PBEsol+DMFT predicts that lithium nickel phosphide (LiNi2P2) (space group I4/mmm) (+4.5% biaxial strain in (001), no Poisson relaxation) has a max. long-lived d moment (PM state) of 0.073 μ_B, a maximum equal-time d-shell moment of 1.003 μ_B and a mass enhancement m*/m of 1.262. r2SCAN+rVV10 gives anti-NiAs-type niobium nitride (+0.8% [0001] uniaxial strain) a density of electronic states g(E) within roughly 0.2 eV on either side of the Fermi level of 0.180 states/eV per atom, a mean carrier speed at the Fermi energy of 4.365 10⁵ m/s, a strain energy of 1.202 meV/atom and a uniaxial stress (+ tensile, − compressive) of 4.927 GPa. DFT (PBEsol) predicts that monoclinic fergusonite lutetium niobate (+2.4% uniaxial deformation along [100], cell otherwise fixed) has a lowest Γ-point phonon frequency excluding acoustic modes (imaginary reported as negative) of 104.8 cm-1, a mean electronic dielectric constant ε∞ of 5.007 and a long-wavelength index of refraction (isotropic average) of 2.238. PBEsol+D3(BJ)-ATM+SOC predicts that AgNaPo (space group P4/nmm) has a compression modulus of 34 GPa. PET-OMat-S (machine-learned potential) predicts that calcium gallium telluride (CaGa2Te4) (space group Cccm) has a GH of 12.93 GPa, a modulus of elasticity (Hill average) of 32.74 GPa, a maximum phonon frequency at Γ (simulation cell) of 226.6 cm-1, a Hill-averaged Poisson ratio of 0.266, a speed of sound (longitudinal, polycrystalline) of 2.828 km s⁻¹ and a transverse acoustic velocity vT in polycrystalline form of 1.597 km s⁻¹. DFT (PBEsol) gives Lu2O2Te (space group P-3m1) (remark: doubtful: the gap is so narrow that the bands may be inverted) a direction-averaged hole mass mh (harmonic mean) of 0.330 mₑ. HSE06 hybrid DFT predicts that GaSbTeO6 (space group P312) has a density of 4.894 g cm⁻³, a ⟨dNN⟩ of 2.030 Å, an a-axis lattice constant of 5.241 Å and a mean Ga-site bond distance (CN = 6) of 2.741 Å. r2SCAN-L gives ScGaAl (space group P4/nmm) a density of electronic states g(E) within roughly 0.2 eV on either side of the Fermi level of 0.661 states/eV per atom. HISS predicts that cadmium platinum tin oxide (CdPtSn2O6) (space group Cmmm) (under an applied pressure of 6 GPa) (remark: doubtful) has a calculated energy band gap of 1.25 eV. GFN1-xTB (tight binding) gives tin germanide (Sn3Ge5) (space group Cm) an average volume per atom of 27.1 Å^3/atom. r2SCAN meta-GGA gives zirconium niobium selenide (ZrNbSe4) (space group I-4m2) (-0.5% [001] uniaxial strain) (remark: doubtful) a Drude plasma energy ħω_p along the c axis of 1.670 eV. DFT-LDA predicts that intermetallic TiPt2Cu (space group I4/mmm) has a ΔHf of -0.78 eV/atom.